Calculated properties

## Al6Cu3ScHf2 (C2/m)
HSE06 hybrid DFT results
formation enthalpy: -0.4 eV per atom

## Pt9Al2In (P-3m1)
DFT (PBEsol) results
formation enthalpy: -0.6 eV per atom

## ZnY3N (Pm-3m)
TM results
formation enthalpy: -0.8 eV per atom

## IrAlLi2O4 (P2/m)
HSE06 hybrid DFT results
formation enthalpy: -2.0 eV per atom

## Al3In2PdY3 (P-62m)
SCAN results
formation enthalpy: -0.8 eV per atom

## TiAg2Cs2Se4 (C222)
r2SCAN+rVV10 results
formation enthalpy: -1.1 eV per atom

## MoCuAl4 (P4/mmm)
MACE-MPA-0 (machine-learned potential) results
remark: doubtful: it relaxed to a cell whose proportions differ from the given one's by over 8%
formation enthalpy: 0.0 eV per atom

## ordered Si0.5Ge0.5 (Imm2)
PET-OMAD-S (machine-learned potential) results
formation enthalpy: 0.0 eV per atom

## ordered CaAuAs0.25P0.75 (Fmm2)
DFT (PBEsol) results
formation enthalpy: -0.9 eV per atom

## SrN3Cl (P21/m)
PET-MAD-S 1.6+D3(BJ) (machine-learned potential) results
formation enthalpy: -1.1 eV per atom

## InAg5Sb (P4/mmm)
DFT (PBEsol) results
formation enthalpy: 0.0 eV per atom

## BeCd4Se3Te2 (Imm2)
MACE-MPA-0 (machine-learned potential) results
formation enthalpy: -0.5 eV per atom